At the DFT-HSE06 level, BaLaSe2F (#129) shows a calculated Eg (direct) of 0.90 eV, a calculated energy gap including spin-orbit interaction of 0.76 eV and a calculated minimum vertical band gap in the presence of SOC of 0.76 eV. According to DFT-r2SCAN, tin-119 Mössbauer spectra of Y2Ru2Sn2C (#12) has a Sn isomer shift relative to CaSnO3 or SnO2 of 1.72 mm/s, a nuclear quadrupole splitting of Sn of -1.18 mm/s, a principal EFG component Vzz at the Sn site of 14.1 ×10²¹ V/m² and an EFG asymmetry parameter η at the Sn site of 0.22. According to r2SCAN+rVV10, C14H20N4S (P21) has a DOS effective mass md* of the conduction band of 9.6 m_e, a NC (300 K) of 7.5e+20 cm^-3, a spacing of the two lowest CBs of 0.00 eV, a hole effective mass mp* of 11 m_e, a density of states effective mass of holes of 12 m_e and a 300 K effective density of valence-band states NV of 1.1e+21 cm^-3. According to DFT-r2SCAN, Li3Ag2NpS6 (#12) has a net spin moment of 0.0 μB per atom. According to DFT-r2SCAN, NdRh2B2C (#139) has a principal EFG component Vzz at the Rh site of 12.7 ×10²¹ V/m², an EFG asymmetry parameter η at the Rh site of 0.00, a principal EFG component Vzz at the B site of -1.49 ×10²¹ V/m², an EFG asymmetry parameter η at the B site of 0.00, a B quadrupolar coupling magnitude of 1.46 MHz and a highest zero-field quadrupole resonance frequency of the B nuclei of 0.731 MHz. According to DFT-r2SCAN, Pt3Si (Pnma) has an occupation n_5d per Pt atom of 9.0, a normalized first moment of the occupied Pt 5d projected density of states about EF of -3.76 eV, an occupation n_3p per Si atom of 2.7 and a normalized first moment of the occupied Si 3p projected density of states about EF of -5.84 eV. According to DFT-r2SCAN, MnRh2Zn6 (C2/m) (remark: metallic, and in good metals electrons carry most of the heat) has a ratio of bulk to shear moduli (K/G) of 2.63, a longitudinal acoustic velocity of 4.75 km/s, a transverse elastic wave velocity vt of 2.38 km/s, a mean sound velocity vm of 2.67 km/s, a θD of 332 K and a lower limit of lattice thermal conductivity of 0.92 W/mK. According to DFT-r2SCAN, LiIn(CN2)2 (Pbcn) has an effective mass of electrons along the crystallographic a axis of 0.53 m_e, an electron effective mass along the b axis of 2.1 m_e and an electron effective mass along [001] of 7.0 m_e. According to DFT-r2SCAN, Sr3Lu(BO3)3 (R-3) has a VB1–VB2 splitting of 0.00 eV. At the DFT-r2SCAN level, Zr2VRu5B2 (#127) shows an Im ε_inter at ħω = 3 eV of 30 and an Im ε_inter at ħω = 5 eV of 13. At the DFT-r2SCAN level, Rb3B6O10Br (#160) shows a VB1–VB2 splitting of 0.00 eV. According to DFT-HSE06, Cr3Cl5F (#65) has a calculated energy band gap of 3.3 eV. According to r2SCAN+rVV10, AgMn2Te4 (#227) (remark: metallic, and in good metals electrons carry most of the heat) has a ratio of bulk to shear moduli (K/G) of 4.71, a longitudinal acoustic velocity of 3.27 km/s, a transverse elastic wave velocity vt of 1.33 km/s, a mean sound velocity vm of 1.51 km/s, a θD of 149 K and a lower limit of lattice thermal conductivity of 0.36 W/mK. According to DFT-r2SCAN, fcc Hf has a number of electrons outside the atoms per formula unit of 0.03. According to DFT-HSE06, Tl2V5O13 (#107) has a calculated energy band gap of 2.6 eV. At the DFT-r2SCAN level, YbHgPb (#194) shows a mean atoms-in-molecules (AIM) charge on Yb of 1.30 e, a mean atoms-in-molecules (AIM) charge on Hg of -0.75 e and a mean atoms-in-molecules (AIM) charge on Pb of -0.54 e.